First-principles data

According to PET-MAD, by classical dynamics, LiSbO3 [C2/m, monoclinic] (element: Li, temperature: 800, vacancies: 2) has a log10 of Li's tracer diffusion coefficient (or its upper limit) at 800 K with 2% of its sites empty, in dynamics under a universal potential of -5.99 cm²/s and a log10 of Li's ionic conductivity (or its upper limit) at 800 K with 2% of its sites empty, in dynamics under a universal potential of -1.08 S/cm. At the PET-MAD, by classical dynamics level, RbLi3TiO4 [P-1, triclinic] (element: Li, temperature: 800, vacancies: 2) (remark: an upper limit) shows a log10 of Li's tracer diffusion coefficient (or its upper limit) at 800 K with 2% of its sites empty, in dynamics under a universal potential of -7.43 cm²/s and a log10 of Li's ionic conductivity (or its upper limit) at 800 K with 2% of its sites empty, in dynamics under a universal potential of -2.63 S/cm. According to PET-MAD, by classical dynamics, Li7Si2O6(AsO4) [Cm, monoclinic] (element: Li, temperature: 800, vacancies: 2) (remark: an upper limit) has a log10 of Li's tracer diffusion coefficient (or its upper limit) at 800 K with 2% of its sites empty, in dynamics under a universal potential of -6.91 cm²/s and a log10 of Li's ionic conductivity (or its upper limit) at 800 K with 2% of its sites empty, in dynamics under a universal potential of -1.79 S/cm.